Simulation summary

amorphous HfO2 with 6.7 OH per nm², C atom (bonded to 3 H and Al; C-Al 1.96 Å) of intact adsorbed AlMe3, coverage 0.84 per nm² | r²SCAN+rVV10 (remark: one small patch, and a learned potential made the glass; a bond of the surface opens) | bonded C–H distance: 1.09 Å | perpendicular height above the outermost heavy atom of the adsorbate-free substrate: 3.0 Å
α-cristobalite SiO2 (101) with silanol number αOH = 4.9 nm⁻² (single silanols), C atom (in C8H11O2Si; bonded to H and 2 C; one of 5 alike) of the adsorbed product of the step O-H* + SiPh(OMe)3 → O-SiPh(OMe)2* + MeOH, coverage 0.61 per nm² | r²SCAN+rVV10 (remark: the product may have lower forms) | bonded C–H distance: 1.08 Å | bond length d(C-C): 1.39 Å | perpendicular height above the outermost heavy atom of the adsorbate-free substrate: 4.5 Å
bare (0001) surface of α-Al2O3, C atom (bonded to 3 H and Si; C-Si 1.88 Å) of intact adsorbed SiMe2(NMe2)2, coverage 0.73 per nm² | r²SCAN+rVV10 (remark: at best metastable, as a reacted form is lower) | bonded C–H distance: 1.09 Å | perpendicular height above the outermost heavy atom of the adsorbate-free substrate: 4.7 Å
bare Ir(111), C atom (bonded to 3 H, and to Ir of the surface) of intact adsorbed CH3, coverage 0.98 per nm² | r²SCAN+rVV10 | bonded C–H distance: 1.09 Å | adsorbate–substrate bond distance d(C–Ir): 2.11 Å | perpendicular height above the outermost heavy atom of the adsorbate-free substrate: 2.2 Å
Mo(110) surface with a 1/2 ML (2×1) oxygen overlayer in threefold sites, C atom (bonded to 2 H and 2 C) of intact adsorbed EtCOOH, coverage 0.89 per nm² | r²SCAN+rVV10 | bonded C–H distance: 1.09 Å | shortest C-C bond distance: 1.48 Å | maximum bond distance r_max(C–C): 1.54 Å | perpendicular height above the outermost heavy atom of the adsorbate-free substrate: 2.8 Å
bare a-InGaZnO4, C atom (in C4H10Ga; bonded to 2 H, C and Ga; C-C 1.53 Å, C-Ga 1.96 Å) of reacted GaEt3 (split into C4H10Ga (on O) and C2H5 (on Ga)), coverage 0.86 per nm² | r²SCAN+rVV10 (remark: one small patch, and a learned potential made the glass; other products may be lower) | bonded C–H distance: 1.09 Å | perpendicular height above the outermost heavy atom of the adsorbate-free substrate: 1.4 Å
clean (100) surface of silicon with p(2×2) ordering of buckled dimers, C atom (bonded to H and 2 C, and to Si of the surface; one of 4 alike) of intact adsorbed benzene, coverage 0.85 per nm² | r²SCAN+rVV10 | bonded C–H distance: 1.09 Å | shortest C-C bond distance: 1.49 Å | maximum bond distance r_max(C–C): 1.57 Å | adsorbate–substrate bond distance d(C–Si): 1.96 Å | perpendicular height above the outermost heavy atom of the adsorbate-free substrate: 1.4 Å
pristine Ru(0001), C atom (bonded to 2 H, N and C) of intact adsorbed BuNH2, coverage 0.99 per nm² | r²SCAN+rVV10 | bonded C–H distance: 1.10 Å | bonded C–N distance: 1.48 Å | bond length d(C-C): 1.51 Å | perpendicular height above the outermost heavy atom of the adsorbate-free substrate: 3.1 Å
bare RuAl(110) surface, C atom (bonded to H and 2 C, and to Ru of the surface; one of 4 alike) of intact adsorbed HfCp(NMe2)3, coverage 1.00 per nm² | r²SCAN+rVV10 (remark: partly dissociated, with a bond stretched by over 18%; at best metastable, as a reacted form is lower) | bonded C–H distance: 1.09 Å | shortest C-C bond distance: 1.44 Å | maximum bond distance r_max(C–C): 1.52 Å | adsorbate–substrate bond distance d(C–Ru): 2.18 Å | perpendicular height above the outermost heavy atom of the adsorbate-free substrate: 2.2 Å